First-principles data

GW (G0W0 from r²SCAN) gives Sr2Lu2S5 (space group Amm2) (start: r²SCAN) a calculated electronic band gap of 2.17 eV.
r2SCAN predicts that As1 Cs1 F4 (space group P-42₁m) has a magnetic moment of 0.00 μB/atom.
r2SCAN predicts that RbAlSi3O8 (space group Cc) has a calculated smallest valence-to-conduction band separation at the same k-point of 5.65 eV.
r²SCAN+U gives Fe1 O6 Ru1 Ti1 (space group P2₁) a ρ of 5.25 g/cc and an energy relative to competing phases of 19 meV/atom.
r²SCAN+rVV10 predicts that RhHgPb (space group P4/mbm) has a K_0 of 99 GPa.
r²SCAN+rVV10 predicts that Cl4 La2 O1 (space group P2₁/m) has a ρ of 4.50 g/cc, an energy relative to competing phases of 55 meV/atom and a cohesive energy of 5.49 eV per atom.
r2SCAN gives the (010) Ni1 Os1 W1 surface (space group Ama2) (spin polarization neglected) a surface formation energy of 2.94 J/m2.
r²SCANh predicts that Be2 Cu1 Li3 Se4 (space group I-42m) has a magnetic moment of 0.00 μB/atom.
PBE predicts that GaZr5O8 (space group P-4m2) has a heat of formation of -2.90 eV per atom.
r2SCAN gives La1 Lu2 S5 Y2 (space group I4/mmm) a K_0 of 99 GPa.
r²SCAN+rVV10 predicts that PdGeSe (space group F-43m) has a heat of formation of -0.20 eV per atom.
r2SCAN predicts that Ca2 Fe1 O4 (space group Cmce) has a heat of formation of -2.55 eV per atom.